WC run on A7 Sb(0001) surface, thickness t = 18.4 Å finished: mean density of states in a window of roughly ±0.2 eV centred on E_F = 0.108 states/eV per atom
PBE run on Hf2WTiC4 [C2/m], (010) surface, 6.4 Å film finished: mean density of states in a window of roughly ±0.2 eV centred on E_F = 0.411 states/eV per atom